DFT results

With PBE, we obtain for TaW2Nb (F-43m) (on the lattice of TaW2Mo) an electronic density of states near the Fermi level (within about 0.2 eV) of 0.616 states/eV per atom and an avg. Fermi velocity v$_{F}$ of 7.536 10⁵ m/s.

With AM05, we obtain for Sr$_{2}$HfSnO$_{6}$ (C2/m) ((001) in-plane biaxial strain of +1%) a V/N of 13.6 Å3/atom.